We ran mTASK on the (100) surface of BaMgIn3 (I-4m2) (7.2 Å film) and found that its electronic DOS in a window of about ±0.2 eV centered on the Fermi energy is 0.651 states/eV per atom. When tetragonal MgLaCu<sub>2</sub>Al (I-4m2) is calculated with TM, the electronic DOS in a window of about ±0.2 eV centered on the Fermi energy is 0.814 states/eV per atom. We ran r²SCAN on a (11-20) slab of trigonal CoCu<sub>2</sub>Al<sub>3</sub> (P3m1) (6.8 Å slab) and found that its electronic DOS in a window of about ±0.2 eV centered on the Fermi energy is 0.424 states/eV per atom and its maximum site-projected spin moment is 1.656 μ_B. When a (11-20) slab of trigonal FeCo<sub>2</sub> (P-3m1) (7.9 Å slab) is calculated with HSE, the electronic DOS in a window of about ±0.2 eV centered on the Fermi energy is 0.273 states/eV per atom, the degree of spin polarisation around E<sub>F</sub> is -14.47 % and the maximum site-projected spin moment is 3.320 μ_B.